* AlGa4Ir (I4/mcm, #140): TASK density of states within about 0.4 eV of the Fermi level 0.324 states/eV per atom
* ZrPt2S2Se4 (Cm), sheet, 2 layers: r²SCAN+D3(BJ) computed smallest direct gap 1.188 eV
* ZrSi2 (Cmcm), (100) surface, 9.2 Å film: HSE06 hybrid DFT work function 4.49 eV; vs lab value: ZrSi2 (Cmcm): work function 3.95 eV
* Ag5Cu3 (Cm, #8), neutral Ag monovacancy (site 2 of 4), 32-atom host supercell, Cu-rich regime: r2SCAN meta-GGA formation energy 1.07 eV
* Ir2MgRhY3Zn2 (Amm2, #38), neutral Mg monovacancy, calculated in a cell of 36 atoms: r2SCAN meta-GGA density of states within about 0.4 eV of the Fermi level 0.430 states/eV per atom
* Zr3IrN (Cmcm): HSEsol density of states within about 0.4 eV of the Fermi level 0.401 states/eV per atom
* As3Ga6NP2 (C2, #5), neutral Ga-on-As antisite (site 1 of 3), calculated in a cell of 36 atoms: DFT (PBEsol) computed gap between filled and empty levels 0.000 eV
* GeSi7C7Sn (R3m): r2SCAN meta-GGA formation energy 0.06 eV per atom